Calculated properties

Compound, Space group, System, Theory, Remark, Result
"Si0.5Ge0.5(100), with OH on each dimer's Si and H on its Ge, on alternate sides of the row", -, "band of the Ge-H stretch of GeH bonded to three Si (one mode per cell) at the reacting site before the step O-H* + HfCl4 → O-HfCl3* + HCl, 1.2 nm² cell", rev-vdW-DF2, one random arrangement of the alloy, harmonic vibrational frequency 1956 cm-1
aluminium nitride (AlN), -, "Hf-on-Al substitution (Hf_Al), charge 0, spin 1/2, about Cs symmetry, nucleus: Al with 4 N at 1.90 to 1.92 Å, 2.98 Å from the atom with the most spin, mean of 2 alike", HSE06, the isotropic part lacks core polarization, ²⁷Al Fermi contact coupling A_iso 7.27 MHz; ²⁷Al anisotropic hyperfine constant b (A∥ = a + 2b) 7.85 MHz
a single Au adatom at an A step (with a square microfacet) of Pd(111), -, -, r2SCAN+rVV10, this method missed its lab check on barriers; the slab's magnetism may be an artefact, "diffusion barrier for hops on the terrace above the step 0.129 eV; hop barrier for an adatom attached at the step's foot, moving along the step 0.392 eV; step-descent barrier by hopping, from the upper step edge 0.444 eV; E_ES (hopping), descent saddle relative to terrace saddle 0.297 eV; step-descent barrier by exchange, from the upper step edge 0.488 eV; excess energy of the exchange-descent transition state over the terrace-diffusion transition state 0.341 eV"
clean NiSi(010) slab (Miller indices referred to the Pnma cell with b shortest), -, "C atom (bonded to 2 H and 2 C; one of 2 alike) of intact adsorbed BuSH, adsorbed at an areal density of 0.89/nm²", RPBE ΔSCF on r2SCAN+rVV10 geometries, "not checked against measurements; the thin slab distorts; the surface is metastable, as it has a lower form; at best metastable, as a reacted form is lower; the hole is probably overscreened in this small cell", "core-level C 1s binding-energy shift (relative to C bonded to 2 H and 2 C in gaseous BuSH, the lower in binding energy of 2 such, after adding the adsorbate-free surface's work function) -0.98 eV"
individual Co adatom on Ir(111) at +1.5% (tensile) in-plane biaxial strain, -, -, transition-state theory on RPBE with r2SCAN+rVV10's prefactor, not checked against measurements, hop frequency per pathway in the easiest direction at 25 °C 1.2e+08 s⁻¹; hop frequency per pathway in the easiest direction at 100 °C 8.7e+08 s⁻¹; hop frequency per pathway in the easiest direction at 250 °C 8.6e+09 s⁻¹; hop frequency per pathway in the easiest direction at 400 °C 3e+10 s⁻¹
monoclinic ZrO2, P21/c, "interstitial C, net spin 1 μB at charge -1 and 0 μB at charge -2, in a metastable form at charge -1", HISS, "one charge is never the lowest (negative U); such barriers missed their lab check, and real ones can be far lower", "classical electron capture barrier at charge -1 from the configuration coordinate diagram 0.27 eV; Marcus electron-capture barrier, q = -1 0.25 eV"
the transition state of the gas-phase oxidative addition Ir(acac)(cod) + CH3OH → IrH(CH3O)(acac)(cod), -, "singlet path; acac: acetylacetonate, cod: 1,5-cyclooctadiene", ωB97X-D3(BJ), -, breaking oxygen–hydrogen bond distance 1.41 Å; order of the breaking oxygen-hydrogen bond from Mayer analysis 0.33; Ir-O distance (forming bond) 2.15 Å; Mayer bond order between the bond-forming Ir and O atoms 0.47; Ir-H distance (forming bond) 1.62 Å; Mayer bond order between the bond-forming Ir and H atoms 0.59
(01-12) facet of InF₃, -, "reaction In* + 3 F* + THF(g) → In vacancy + InF3(THF)(g) at a top In atom (originally bonded to 6 F), surface area of 1.17 nm² per cell", RPBE//r2SCAN+rVV10, not checked against measurements, net reaction energy per atom removed 2.47 eV
"antipolar orthorhombic (Pbca) Hf0.5Zr0.5O2 with Al on 3.12% of the cation sites, Sc on 3.12% of the cation sites and compensating vacancies on 1.56% of the O sites", -, "stress-free, one quasi-random Hf15Zr15AlScO63 cell", HSE06 on r2SCAN+rVV10 geometries, not checked against measurements, relative energy with respect to the ferroelectric Pca2_1 phase -3.4 meV per formula unit
fluorite PtAl2(110) under a thin melt-quenched TiN layer, -, "overlayer of 45 atoms/nm², configurational average (n = 2), 148 Å² surface supercell", r2SCAN + Boltzmann transport, "this method missed its lab check on pure metals; a learned potential made the layer; so thin a layer can crystallize, which makes the result depend on the cell", "surface diffuseness 1 − p (0 = fully specular) 0.883; (ρ_film − ρ_0)·t/2 for a thick film with two identical surfaces, averaged over current directions 12.84 μΩ cm nm; surface-scattering contribution to the resistivity–thickness product per surface, thick-film limit, current along [1-10] 12.30 μΩ cm nm; surface-scattering contribution to the resistivity–thickness product per surface, thick-film limit, current along [001] 13.38 μΩ cm nm"
SiI₂CH₃* dissociation into CH₃* and SiI₂* on the Si/Ti-terminated Ti₅Si₃(0001) surface, -, -, RPBE//rev-vdW-DF2, not checked against measurements; the program warned about an electronic state, "reaction energy relative to isolated adsorbed species, without coadsorbate interactions -0.40 eV"
freestanding (110)-oriented rutile SnO₂ (P42/mnm) film 6 cation layers thick, -, "2×1 in-plane supercell, bare slab, 1 Zn replacing Sn plus 1 O vacancy in a 43 Å² cell, dopants in the topmost cation layer", one-shot HSE06 on r2SCAN+rVV10 orbitals and geometries, not checked against measurements; the k-mesh can miss a band edge, vacuum level on the side nearer the dopants minus the valence band edge energy 7.86 eV; ionization potential on the side away from the dopants 8.54 eV; electron affinity (EA) at the face closest to the dopants 5.61 eV; electron affinity χ on the far side of the film 6.30 eV; theoretical energy gap (counting any surface states) 2.2 eV
gaseous H2O2, -, name: hydrogen peroxide, G0W0@ωB97X-D3(BJ)//ωB97X-D3(BJ), not checked against measurements, "IE of occupied level 6, numbered from the top with degenerate levels merged 29.3 eV; IE of occupied level 7, numbered from the top with degenerate levels merged 35.4 eV"
RuHCl(CO)₃(ads) → RuCl(CO)₃(ads) + H(ads) on RuAl(110) with mixed Al/Ru termination, -, -, RPBE//rev-vdW-DF2, this method puts whole depositions too far uphill, "reaction energy relative to isolated adsorbed species, without coadsorbate interactions -0.56 eV"
fluorine-terminated m-HfO₂(-111) with a F surface density of 18.3 nm⁻², -, "reaction Hf* + 4 F* + 3 iPrOH(g) → Hf vacancy + HfF(OiPr)3(g) + 3 HF(g) at a top Hf atom (originally bonded to 6 F; already out on the surface, 6.3 Å from its lattice site), on a reconstructed surface, cell area 1.31 nm²", rev-vdW-DF2//r2SCAN+rVV10, "r2SCAN+rVV10 missed its lab check on which materials etch; the surface has many rebuilt forms, and lower ones may exist; the surface is metastable, as it has a lower form", net reaction energy per atom removed 3.16 eV
Sc-doped tetragonal (P42/nmc) ZrO₂ with Sc on 12.5% of cation sites and compensating vacancies on 3.12% of O sites, -, "in-plane cell vectors of the polar phase's (001) plane scaled by -2% biaxial strain, own orientation of lowest energy, one special quasi-random Zr₂₈Sc₄O₆₂ cell", r2SCAN, the same calculation in r2SCAN+rVV10 missed its lab check, "ε_r^S (static, mean) 38.2; zero-frequency relative permittivity along the film normal at constant strain, with the tetrad axis parallel to the normal 20.6; smallest principal value of ε_r^S (static) 20.6; intermediate principal static dielectric constant (strain-clamped) 40.0; highest principal component of the static clamped-strain permittivity 54.1"